Calculated properties

Q: What does HSE give for HfNb2TiO8 (P2/m)?
A: The largest spin moment on one atom is 0.804 μB.

Q: What does PET-OMat-S (machine-learned potential) give for V5Ru4Pt (P4/mmm)?
A: The volume is 13.9 Å³ per atom.

Task: estimate the GGA-PBEsol result for TiAsO4F (C2/m) (remark: doubtful).
Answer: mean electron mass 4.80 electron masses

Task: estimate the GGA-PBEsol result for Rh3Co13 (Cmm2).
Answer: density of states within about 0.4 eV of the Fermi level 1.149 states/eV per atom, spin polarisation near the Fermi level -23.62 % and largest spin moment on one atom 1.670 μB

Q: What does HSE give for NiGeS2 (P4/nmm)?
A: The density of states within about 0.2 eV of the Fermi level is 0.049 states/eV per atom.

Q: What does M06-2X give for C40 WSi2 (uniaxial strain ∥ [0001]: -1%)?
A: The onset of strong absorption (10 per μm) is 3.648 eV, the reflectance at 589 nm is 37.20 %, the refractive index at 589 nm is 4.127, the extinction coefficient at 589 nm is 0.000, the refractive index at 193 nm is 3.976 and the extinction coefficient at 193 nm is 2.256.
Measurements on unstrained WSi2 (C11b, I4/mmm) find a refractive index of 1.073 (single crystal, at 193.7 nm, along c, reflectivity and ellipsometry).

Task: estimate the rSCAN result for MnPd (P4/mmm).
Answer: net moment 0.00 μB per atom

Task: estimate the r2SCAN+rVV10 result for Hf5S3Se6Te (P3m1).
Answer: volume 24.8 Å³ per atom

Task: estimate the EAM (force field) result for NiPtPd4Au2 (I4/mmm).
Answer: lowest optical phonon at the zone centre (negative if imaginary) 70.34 cm⁻¹

Q: What does GW (G0W0 from r2SCAN) give for CdB2O4 (I4/m)?
A: The theoretical smallest direct gap is 5.931 eV.

Task: estimate the TASK result for InS (Pnnm) (uniaxial strain ∥ [100]: -3%).
Answer: hole mass (harmonic mean over directions) 0.657 m_e

Task: estimate the optPBE-vdW result for PbZn4Te5 (I4/mmm).
Answer: volume 27.3 Å³ per atom